Si vacancy with N in place of C beside it near the interface of SiO2 on the polar faces of 4H-SiC, 3.2 Å from the SiO2/4H-SiC(0001) Si-face interface (interface 1), on the 4H-SiC side by r²SCAN (remark: one site in one model; the same calculation in HSE06 missed its lab check) -> position of the -1/-2 charge transition level relative to the valence-band maximum of 4H-SiC 1.75 eV, position of the -2/-3 charge transition level relative to the valence-band maximum of 4H-SiC 2.42 eV